First-principles data

- ZrPt<sub>4</sub>Sn in F-43m, cubic: MACE-MPA-0 (machine-learned potential) bulk modulus K 182 GPa
- MoRu<sub>2</sub> in P-6m2, hexagonal: r²SCAN electrical resistivity at 300 K 20 μΩ cm